DFT results

r²SCAN with HSE06 band edges gives a tin atom occupying a germanium lattice site (Sn_Ge) in ordered Ge₀.₄₃₇₅Si₀.₅₆₂₅ [Pm] (Wyckoff position 1a at (0.63, 0, 0.63), chemical potentials most favourable to the defect) a defect formation energy ΔHD,q (q = 0, EF = EV) of 0.44 eV.